First-principles data

Formula; Case; Method; Remark; ¹¹⁵In NMR quadrupolar coupling parameter C_Q [MHz]
low-density amorphous InGaZnO₄ (5.53 g/cm³); "In atom (bonded to 5 O; to 6 O without the defect; 2.39 Å from the defect) at an O vacancy (charge +2; the missing O was bonded to 3 In; nearest metals In at 2.3 Å, In at 2.4 Å, In at 3.0 Å, Ga at 3.5 Å and In at 3.6 Å)"; LAK on r2SCAN geometries; "such values missed their lab check, which had only other elements; a learned potential made the glass; includes a lasting rearrangement of the glass"; -235